Simulation summary

We ran GGA-PBEsol on pyrite-type HAlO$_{2}$ and found that its incompressibility is 221 GPa. In experiments on HAlO2 (phase not stated), the bulk modulus is 134 GPa.
We ran MACE-MPA-0 (machine-learned potential) on AgScOS in P3m1 and found that its incompressibility is 71 GPa.
We ran PBE+D3(BJ) on MoWS$_{2}$Se$_{2}$ in P$\bar{6}$m2 and found that its incompressibility is 60 GPa.
When Ir$_{2}$RuWO$_{8}$ in Cmmm is calculated with GGA-PBE, the incompressibility is 260 GPa.
We ran GGA-PBEsol on wurtzite MgTe in P63mc and found that its incompressibility is 36 GPa.